Computed values

formula & symmetry & theory & mass per unit volume [g/cm^3] & formation energy ΔE$_{cp}$ relative to the most competing phases [meV/atom] & cohesive energy [eV per atom] \\
\hline
Y3Ge6N11 & P4bm & DFT (r2SCAN) & 5.29 & 34 & 5.08 \\